Calculated properties

When the (11-20) surface plane of O3-type sodium cobalt oxide (5.8 Å slab) is calculated with PET-OMat-S+D3(BJ) (machine-learned potential), the surface energy γ is 1.54 J/m².
We ran GGA-PBEsol on the (100) surface of PrCuSb2 in P4/nmm (4.3 Å film) and found that its surface energy γ is 0.85 J/m².